- BaCuBi in #109, (110) face, 10.0 Å film: r²SCAN+SOC (remark: doubtful: it includes the strain energy of another functional's geometry) surface energy γ 0.51 J/m2
- PdAu8Zn6 in R-3, (0001) surface, 10.6 Å film: LDA (remark: doubtful: it includes the strain energy of another functional's geometry) surface energy γ 1.32 J/m2